Q: What does r²SCAN+rVV10 give for the reaction Si-O + HF → Si-F + H-O of one molecule with one Si-O bond in amorphous silicon oxycarbide with 9% C and no H (modelled as Si42C10O64) (at one 1.61 Å bond picked as typical, with the attacked Si bonded to 4 O, and the leaving O to 2 Si at an angle of 122° to the bond) (remark: barely checked against measurements; the glass is a bond-switching model; probably about 0.2 eV too low, to judge by coupled cluster on molecules; the attacked bond doesn't fully break)?
A: The TS energy (relative to the isolated molecule and bare glass) is 0.71 eV and the Ea (from the molecule's lowest state next to the bond) is 1.20 eV.

Task: estimate the PBEsol on r²SCAN+rVV10 geometries result for rock-salt MgO with 4 Be for Mg in 16 formula units (one quasi-random cell, (111) film clamped to the lattice of VN, space group P1, pseudocubic axes a ≤ b ≤ c) (remark: this method missed its lab check; for one orientation of the dopants).
Answer: ε∞ along a 3.17, clamped-ion permittivity along the b axis 3.16 and optical dielectric constant along the c axis 3.18

Q: What does ωB97M-V//ωB97X-D3(BJ) give for gaseous MoCl2(NCMe) (name: (acetonitrile)dichloromolybdenum) (remark: not checked against measurements)?
A: The ionisation energy (vertical) is 8.49 eV, the adiabatic ionization potential with rearrangement of the cation is 7.39 eV and the EA_vert is 1.33 eV.

Q: What does r2SCAN give for an O atom (bonded to 1 In, 1 Ga and 2 Zn; 2.59 Å from the defect) at an O vacancy holding one H (charge -1; as H on metal; the missing O was bonded to 1 In, 1 Ga and 1 Zn; nearest metals In at 1.7 Å, In at 2.0 Å, In at 2.3 Å, Zn at 2.3 Å and Zn at 3.7 Å) in amorphous indium gallium zinc oxide with an atomic ratio of In:Ga:Zn = 5:1:6 (remark: such values missed their lab check; a learned potential made the glass; the structure isn't a minimum in HSE06; metals trap two of the electrons, and in HSE06 such forms are almost never as stable as charge +1; the sign means little, as η is near 1)?
A: The ¹⁷O quadrupolar coupling constant C_Q is 2.57 MHz and the electric-field-gradient (EFG) asymmetry η is 0.90.

Task: estimate the a mean-field microkinetic model on optB88-vdW//rev-vdW-DF2 (worse than guessing on published processes) result for thermal ALD of Ni2Si on Ni-terminated δ-Ni2Si(100) (axes b < a < c) from Ni(CH2CHCH2)2, then SiH4, then H2 (doses: 10 Pa for 2 s then 100 Pa for 10 s then 100 Pa for 10 s, with 5 s purges) (remark: this model missed its lab check; growth from the precursor alone may be false; the precursor already loosens a ligand as it lands; the model has no sink for the precursor's carbon, so any that stays limits growth; saturation is unsure, as dense layers rebuild the surface; unlimited, CVD-like growth from an endless supply of gas, off the film's composition, with solid C favoured).
Answer: net Ni gain per ALD cycle at a substrate temperature of 400 °C 170000 atoms/nm² and net Si gain per ALD cycle at a substrate temperature of 400 °C 340000 atoms/nm²

Task: estimate the r2SCAN result for an O atom (bonded to 1 In, 1 Ga and 1 Zn; 3.26 Å from the defect) at an O vacancy (charge +2; the missing O was bonded to 1 In and 3 Zn; nearest metals Zn at 2.0 Å, In at 2.2 Å, Zn at 2.4 Å, Zn at 2.7 Å and Zn at 3.3 Å) in InGaZnO4 (amorphous) (remark: not checked against measurements; a learned potential made the glass; includes a lasting rearrangement of the glass; without the cell's charged background, about 0.2 eV higher per unit of positive charge; with the core hole its sign may differ).
Answer: initial-state ΔBE(O 1s) vs. the O mean in the defect-free film -0.20 eV and initial-state contribution to the O 1s binding energy shift, referenced to the same atom with no defect present -0.21 eV

Q: What does RPBE on rescaled r²SCAN geometries (VASP) give for Ir on Au's site at the intrinsic stacking fault on (111) in Au (Fm-3m) (relative to its site in the bulk) (remark: not checked against measurements)?
A: The site energy at 1.2 Å from the fault center (hexagonal stacking) is 0.083 eV, the relative energy of the site with local cubic stacking at a distance of 3.6 Å from the middle of the fault is 0.039 eV and the relative energy of the site with local cubic stacking at a distance of 6.0 Å from the middle of the fault is 0.006 eV.

Task: estimate the r²SCAN+rVV10//rev-vdW-DF2 result for HCl* dissociation into Cl* and H* on the Si-terminated (10-11) surface of hexagonal MoSi2 (remark: not checked against measurements).
Answer: ΔE of reaction with adsorbates at infinite separation -1.76 eV